First-principles data

## Pt<sub>7</sub>Ag<sub>5</sub> [C2/m], Vac<sub>Ag</sub><sup>0</sup> defect (site 3 of 3), 36-atom supercell, Ag-rich conditions
r2SCAN results
E<sub>f</sub>: 0.87 eV